Simulation summary

Calculations on In4AlSb5 (I-4m2) (+1.5% shear strain between [110] and [001]) with PBEsol (remark: without LO-TO splitting) yield a highest phonon wavenumber at q = 0 (without LO–TO splitting) of 299 cm^-1.
With PET-MAD-S 1.6 (machine-learned potential), we obtain for Cu2STe (I-42d) a G_H of 9.27 GPa, a VRH-averaged elastic modulus E of 26.75 GPa, a C11 of 83.53 GPa, a C12 of 77.23 GPa, a C13 of 72.28 GPa and a C33 of 91.05 GPa.
With HISS+SOC, we obtain for orthorhombic Al₄Ni₂ScCa (Amm2) (lattice fixed to that of YScNi₂Al₄) a density of states N(E) averaged over approximately E_F ± 0.2 eV of 0.375 states/eV per atom.
In the lab, unstrained C (diamond, Fd-3m) shows a highest zone-centre phonon of 1332 cm⁻¹ (single crystal, T2g, Raman). With r2SCAN+rVV10, we obtain for rhombohedral graphite (C) (R3̄m) (uniaxial strain ε = +1% along [112̄0]) (remark: without LO-TO splitting) a highest phonon wavenumber at q = 0 (without LO–TO splitting) of 1576 cm^-1.
Calculations on Sr6ZrO8 (Fm-3m) with PBEsol yield a compression modulus of 93 GPa.
Calculations on MgCdZnS3 (P63mc) with r2SCAN yield a volumetric mass density of 3.667 g/cm^3, a ⟨d_NN⟩ of 2.408 Å, a unit-cell parameter a of 3.987 Å, a cell length c of 19.62 Å and an avg. NN distance at the S site (4 neighbors) of 2.447 Å.
With SevenNet-0 (machine-learned potential), we obtain for tetragonal CdLiCs₂F₆ (I4/mmm) a lowest Γ-point phonon frequency excluding acoustic modes (imaginary reported as negative) of -32.14 cm^-1.
With HSE06, we obtain for tetragonal Pd₂VNb (P4/mmm) a lowest Γ-point phonon frequency excluding acoustic modes (imaginary reported as negative) of 114.7 cm^-1.